tetragonal MnFeNi$_{6}$ (P4/mmm, tetragonal), uniaxial strain ∥ [001]: +3.6% | r²SCAN | density of states within about 0.2 eV of the Fermi energy 0.468 states/eV per atom | spin polarization ratio near the Fermi energy -38.56 % | largest atomic spin magnetic moment 3.688 μB